crystal & system & functional & remark & log10 of the uptake rate on oxidised Ru over that on SiO2 at 150 °C & log10 of the uptake rate on oxidised Ru over that on SiO2 at 250 °C & log10 of the uptake rate on oxidised Ru over that on SiO2 at 350 °C \\
\hline
Ru(0001) covered by a disordered RuO2 film with 3.8 OH per nm², modelling ruthenium's native oxide, compared with amorphous SiO2 at 4.1 OH per nm² & initial uptake of dimethylbis(methylcyclopentadienyl)hafnium with no inhibitor, precursor pressure of 10 Pa & transition-state theory on r2SCAN+rVV10 (no better than guessing on published processes) & this method missed its lab check on sticking probabilities; first steps on ideal surfaces, not a film's selectivity; one patch of a glass that a learned potential made; the slab has a lower form; this approach missed its lab check on selectivity; uptake on oxidised Ru may be too high & 0.7 & 1.7 & 2.4 \\